First-principles data

Crystal  Symmetry  Functional  Formation energy [eV per atom]
orthorhombic Ba$_3$Bi$_5$  Cmcm  r2SCAN+rVV10  -0.80
Ti4NbO8  Cm  r2SCAN+U+rVV10  -2.94
tetragonal MgRuSb  P4/nmm  DFT-r2SCAN  -0.36
La2GeS5  P21/c  DFT-r2SCAN  -1.77
hexagonal SrAgSb  P6$_3$/mmc  DFT-r2SCAN  -0.88
Ca3Ag2Al7  R-3m  DFT-r2SCAN  -0.34
rhombohedral Ti$_3$TaC$_2$  R-3m  DFT-r2SCAN  -0.69
orthorhombic Bi$_2$TeS$_2$  Pnma  r2SCAN+rVV10  -0.34
monoclinic SrAg$_3$As$_2$  C2/m  r2SCAN+rVV10  -0.38
tetragonal BaZnAsF  P4/nmm  DFT-r2SCAN  -2.12
orthorhombic Ba$_2$Sc$_2$O$_5$  Pbam  DFT-r2SCAN  -3.42
CeCu3Al2  No. 65  DFT-r2SCAN  -0.40